Relaxed structures from a DFT study of interstitial F in a stack of amorphous HfO2 between Ru(0001) electrodes

They can include metastable forms and reference structures, such as a clean host or a free molecule. Learned potentials proposed many of the starting structures, and made any amorphous part.

A periodic cell (FHf43O86Ru75), relaxed in HSE06:
205
Lattice="9.7515 0 0 0.3751 9.7442 0 0.8912 0.2495 27.3937" pbc="T T T"
Ru 4.941 1.508 0.005
Ru 2.953 3.354 0.028
Ru 9.038 7.26 0.049
Ru 1.915 8.024 0.043
Ru 9.431 0.213 0.075
Ru 2.293 0.837 0.102
Ru 7.527 2.16 0.085
Ru 5.737 4.041 0.057
Ru 8.272 4.68 0.099
Ru 0.372 2.71 0.157
Ru 6.416 1.03 2.045
Ru 4.537 2.979 2.041
Ru 2.673 4.943 2.003
Ru 5.283 5.594 2.029
Ru 0.798 6.86 2.033
Ru 3.426 7.516 2.025
Ru 6.049 8.172 2.028
Ru 3.8 0.362 2.062
Ru 9.031 1.667 2.145
Ru 9.8 4.28 2.132
Ru 7.906 6.213 2.05
Ru 8.655 8.806 2.068
Ru 1.547 9.467 2.079
Ru 1.913 2.319 2.157
Ru 7.175 3.596 2.159
Ru 9.401 0.136 4.188
Ru 2.322 0.767 4.179
Ru 4.909 1.446 4.176
Ru 7.532 2.088 4.208
Ru 0.4 2.763 4.194
Ru 3.053 3.454 4.184
Ru 5.64 4.081 4.155
Ru 8.302 4.703 4.189
Ru 1.204 5.366 4.166
Ru 3.783 5.988 4.175
Ru 6.405 6.657 4.176
Ru 9.052 7.308 4.182
Ru 1.913 7.946 4.187
Ru 4.543 8.605 4.171
Ru 7.152 9.238 4.164
Ru 1.918 2.291 6.215
Ru 7.93 6.181 6.244
Ru 3.767 0.353 6.333
Ru 6.398 1.007 6.289
Ru 9.035 1.655 6.294
Ru 4.534 2.984 6.329
Ru 7.124 3.631 6.302
Ru 9.785 4.291 6.319
Ru 2.659 4.9 6.347
Ru 5.295 5.559 6.331
Ru 0.791 6.859 6.288
Ru 3.395 7.499 6.314
Ru 6.026 8.156 6.299
Ru 8.649 8.817 6.32
Ru 1.521 9.455 6.306
Ru 0.497 2.753 8.236
Ru 2.248 0.809 8.333
Ru 4.988 1.518 8.343
Ru 7.441 2.123 8.28
Ru 3.004 3.309 8.342
Ru 5.664 4.034 8.328
Ru 9.008 7.316 8.326
Ru 1.842 7.956 8.303
Ru 4.481 8.514 8.348
Ru 7.077 9.314 8.315
Ru 9.41 0.145 8.395
Ru 8.314 4.529 8.4
Ru 1.178 5.406 8.41
Ru 3.768 5.956 8.402
Ru 6.5 6.648 8.35
O 1.698 2.453 9.957
O 7.804 7.242 10.079
O 6.274 0.392 10.294
O 8.722 3.689 10.424
O 4.298 8.215 10.396
O 9.179 0.452 10.607
O 1.277 5.549 10.61
O 3.759 5.845 10.689
Hf 5.654 6.551 10.79
Hf 8.945 5.683 10.95
Hf 2.402 7.479 10.951
Hf 9.8 2.256 11.243
Hf 2.829 3.973 11.154
Hf 4.43 0.312 11.282
Hf 8.159 8.958 11.307
O 4.011 2.284 11.573
O 6.967 5.367 11.723
O 9.581 7.524 11.935
O 6.227 8.173 11.878
O 2.758 9.383 11.861
O 1.297 3.399 12.332
O 3.661 4.415 12.914
O 9.146 5.131 12.945
O 2.279 7.038 13.077
O 4.805 0.451 13.232
O 9.345 1.791 13.276
O 7.87 9.479 13.294
O 6.328 3.186 13.618
Hf 4.452 2.585 13.729
Hf 7.225 4.92 13.738
O 5.52 6.263 13.69
Hf 10.01 6.716 13.893
Hf 6.204 8.233 13.905
Hf 2.679 9.43 13.902
O 2.405 1.681 13.955
Hf 3.611 5.965 14.346
Hf 0.909 3.042 14.379
O 7.886 6.998 14.375
O 10.525 8.784 14.471
O 1.531 5.083 14.615
O 4.223 8.26 14.571
Hf 8.531 0.646 14.804
O 8.839 3.882 15.22
O 4.222 4.227 15.272
O 4.488 1.637 15.676
F 6.793 5.201 15.807
O 9.973 1.584 15.95
O 9.734 6.606 16.008
O 6.373 8.554 15.951
O 2.652 9.583 16.026
O 7.381 1.568 16.168
O 2.738 6.806 16.169
O 2.009 3.16 16.286
O 8.906 8.972 16.42
Hf 4.65 9.531 16.524
Hf 1.463 5.153 16.72
Hf 7.626 7.044 16.706
Hf 1.169 8.335 16.668
Hf 4.126 3.185 16.969
Hf 8.021 3.437 16.998
O 5.468 6.517 17.737
Hf 1.072 1.949 17.788
O 6.011 3.56 17.764
Hf 7.566 0.295 17.931
O 10.024 3.954 17.937
O 3.205 4.809 17.854
O 5.594 0.629 18.009
O 7.995 5.376 17.978
O 1.236 6.72 18.146
O 3.116 1.795 18.242
O 3.926 8.787 18.21
O 1.06 9.649 18.243
O 8.581 2.011 18.446
Hf 3.474 6.807 18.444
O 7.696 8.069 18.441
Hf 6.125 5.173 19.06
Hf 4.411 0.75 19.683
Hf 9.615 5.5 19.695
O 4.384 5.979 20.109
O 2.557 7.57 20.122
O 8.679 9.769 20.062
O 1.586 4.82 20.314
O 7.435 6.153 20.31
Hf 1.128 8.993 20.261
O 5.624 8.688 20.413
O 10.46 1.535 20.502
O 8.591 3.938 20.46
O 9.6 7.429 20.465
O 6.191 1.396 20.68
O 5.813 4.028 20.706
Hf 7.572 8.133 20.712
Hf 8.413 1.989 20.858
O 3.667 2.474 20.912
O 3.3 9.722 20.85
Hf 3.184 4.537 21.372
Hf 4.121 7.733 21.46
Hf 2.091 1.419 22.121
Hf 7.117 5.017 22.051
Hf 5.381 2.418 22.249
O 5.93 6.802 22.271
O 1.302 9.245 22.275
O 7.374 3.003 22.514
O 2.978 6.228 22.489
O 8.944 5.662 22.602
O 8.902 1.239 22.79
O 2.038 3.413 22.753
O 7.803 8.523 22.753
O 4.039 1.132 23.044
O 4.789 4.214 22.966
O 4.134 8.298 23.443
Hf 9.498 9.076 23.608
O 1.775 1.243 24.197
O 6.975 5.281 24.165
Hf 6.186 7.394 24.217
O 10.395 7.377 24.23
Hf 8.027 2.176 24.415
Hf 2.669 6.869 24.374
O 6.025 2.316 24.464
Hf 9.149 5.743 24.536
O 9.391 3.629 24.551
Hf 1.67 3.203 24.794
Hf 3.971 9.951 24.794
Hf 5.35 4.226 24.977
O 1.645 5.279 25.131
O 4.614 6.238 25.118
O 8.502 0.367 25.228
O 7.925 7.289 25.298
O 5.711 9.04 25.33
O 3.589 3.404 25.36
O 2.671 8.558 25.455
Ru 1.982 5.542 27.335
Ru 4.682 6.247 27.321
Ru 7.397 6.907 27.346
Ru 5.469 8.892 27.382
Ru 8.126 9.574 27.368

A periodic cell (Hf43O86Ru75), relaxed in HSE06:
204
Lattice="9.7515 0 0 0.3751 9.7442 0 0.8912 0.2495 27.3937" pbc="T T T"
Ru 2.961 3.365 0.009
Ru 1.901 8.021 0.025
Ru 9.419 0.22 0.058
Ru 2.303 0.844 0.079
Ru 7.535 2.174 0.071
Ru 0.365 2.718 0.137
Ru 5.75 4.05 0.055
Ru 8.273 4.699 0.077
Ru 9.028 7.263 0.052
Ru 3.8 0.369 2.043
Ru 6.413 1.042 2.041
Ru 4.535 2.985 2.031
Ru 2.676 4.95 1.991
Ru 5.281 5.603 2.02
Ru 7.904 6.218 2.047
Ru 0.797 6.87 2.028
Ru 3.421 7.526 2.01
Ru 6.047 8.179 2.018
Ru 9.029 1.674 2.133
Ru 1.913 2.328 2.136
Ru 9.797 4.288 2.115
Ru 8.656 8.819 2.062
Ru 1.548 9.477 2.062
Ru 7.182 3.601 2.174
Ru 5.635 4.09 4.144
Ru 9.404 0.145 4.176
Ru 2.32 0.777 4.164
Ru 4.908 1.454 4.164
Ru 7.533 2.09 4.198
Ru 0.398 2.772 4.179
Ru 3.047 3.461 4.17
Ru 8.305 4.716 4.178
Ru 1.202 5.375 4.156
Ru 3.782 5.997 4.164
Ru 6.404 6.666 4.165
Ru 9.051 7.316 4.172
Ru 1.909 7.959 4.176
Ru 4.541 8.613 4.157
Ru 7.148 9.251 4.154
Ru 1.913 2.298 6.205
Ru 7.931 6.19 6.232
Ru 3.762 0.362 6.321
Ru 6.394 1.018 6.282
Ru 9.033 1.664 6.284
Ru 4.528 2.994 6.316
Ru 7.124 3.641 6.289
Ru 9.781 4.301 6.31
Ru 2.655 4.909 6.334
Ru 5.291 5.573 6.319
Ru 0.788 6.871 6.282
Ru 3.39 7.509 6.306
Ru 6.022 8.171 6.288
Ru 8.644 8.829 6.314
Ru 1.517 9.468 6.3
Ru 0.49 2.762 8.23
Ru 2.251 0.817 8.327
Ru 4.976 1.542 8.325
Ru 7.437 2.137 8.269
Ru 3 3.319 8.332
Ru 5.659 4.039 8.315
Ru 6.502 6.665 8.328
Ru 9.007 7.324 8.317
Ru 1.842 7.965 8.3
Ru 4.475 8.523 8.341
Ru 7.069 9.328 8.312
Ru 9.401 0.153 8.389
Ru 8.307 4.545 8.388
Ru 1.173 5.415 8.4
Ru 3.757 5.964 8.391
O 1.674 2.465 9.96
O 7.799 7.253 10.076
O 6.257 0.354 10.345
O 8.7 3.699 10.417
O 4.302 8.21 10.396
O 9.158 0.433 10.631
O 1.271 5.56 10.618
O 3.758 5.831 10.711
Hf 5.646 6.546 10.734
Hf 8.946 5.692 10.934
Hf 2.407 7.467 10.939
Hf 9.765 2.252 11.219
Hf 2.797 3.97 11.153
Hf 4.404 0.316 11.275
Hf 8.13 8.944 11.322
O 3.972 2.282 11.578
O 6.95 5.353 11.693
O 6.215 8.102 11.921
O 2.737 9.362 11.862
O 9.53 7.509 11.979
O 1.252 3.393 12.324
O 9.134 5.134 12.937
O 3.58 4.392 12.953
O 2.241 7.019 13.099
O 4.739 0.432 13.237
O 9.277 1.818 13.281
O 7.845 9.412 13.339
O 6.272 3.147 13.537
Hf 4.411 2.578 13.728
Hf 7.193 4.867 13.663
O 5.522 6.192 13.805
O 2.344 1.693 13.948
Hf 10.002 6.701 13.912
Hf 6.171 8.185 13.93
Hf 2.673 9.423 13.894
Hf 0.885 3.045 14.361
Hf 3.584 5.955 14.378
O 7.799 6.865 14.511
O 10.512 8.808 14.471
O 4.21 8.238 14.574
O 1.451 5.067 14.678
Hf 8.499 0.641 14.795
O 8.495 3.98 15.165
O 4.296 4.242 15.287
O 4.461 1.645 15.68
O 9.905 1.698 15.911
O 6.406 8.632 15.943
O 9.756 6.662 16.036
O 2.66 9.639 16.022
O 2.744 6.812 16.127
O 7.348 1.528 16.179
O 2.041 3.18 16.269
O 8.941 9.006 16.465
Hf 4.662 9.551 16.531
Hf 7.712 7.152 16.703
Hf 1.208 8.367 16.688
Hf 1.424 5.191 16.807
Hf 4.099 3.2 16.972
Hf 8.024 3.382 17.009
O 7.775 5.361 17.605
O 5.422 6.541 17.623
Hf 1.073 1.971 17.744
O 5.993 3.548 17.746
O 9.95 3.891 17.795
O 3.191 4.837 17.879
Hf 7.546 0.308 17.955
O 5.576 0.658 18.024
O 1.341 6.857 18.119
O 3.921 8.826 18.225
O 3.101 1.839 18.279
O 1.093 9.695 18.265
Hf 3.453 6.858 18.443
O 8.596 1.958 18.472
O 7.676 8.082 18.482
Hf 6.134 5.236 18.935
Hf 4.401 0.778 19.694
O 4.437 6.087 20.062
O 8.675 9.749 20.082
O 2.521 7.569 20.175
O 7.455 6.133 20.263
Hf 1.138 9.048 20.298
O 8.477 3.9 20.376
O 1.737 4.719 20.398
O 5.621 8.739 20.442
O 10.445 1.554 20.604
O 5.658 4.097 20.641
Hf 9.718 5.469 20.564
O 6.22 1.412 20.707
O 9.605 7.499 20.661
Hf 7.544 8.118 20.722
O 3.283 9.737 20.842
Hf 8.39 1.951 20.875
O 3.74 2.41 20.977
Hf 3.459 4.512 21.338
Hf 4.108 7.761 21.461
Hf 6.978 4.967 21.996
Hf 2.135 1.442 22.155
O 5.94 6.808 22.233
Hf 5.431 2.31 22.346
O 1.343 9.277 22.326
O 9.027 5.471 22.445
O 7.398 3.003 22.505
O 3.086 6.167 22.472
O 8.788 1.13 22.801
O 2.206 3.417 22.791
O 7.789 8.442 22.798
O 4.967 4.193 22.951
O 4.082 1.062 23.109
O 4.132 8.263 23.449
Hf 9.524 9.006 23.624
O 10.421 7.226 24.012
O 7.072 5.321 24.095
O 1.8 1.252 24.214
Hf 6.267 7.423 24.188
O 9.474 3.594 24.441
Hf 2.728 6.803 24.354
Hf 8.106 2.132 24.462
O 6.108 2.304 24.499
Hf 9.197 5.689 24.568
Hf 1.756 3.206 24.814
Hf 3.922 9.876 24.837
Hf 5.473 4.249 25.028
O 4.684 6.226 25.09
O 1.655 5.274 25.158
O 8.613 0.306 25.259
O 3.679 3.497 25.329
O 8.02 7.292 25.276
O 5.726 9.027 25.311
O 2.572 8.497 25.414
Ru 1.986 5.554 27.334
Ru 4.69 6.261 27.308
Ru 7.399 6.914 27.338
Ru 5.827 1.759 27.382
Ru 5.47 8.893 27.367
Ru 8.137 9.581 27.367
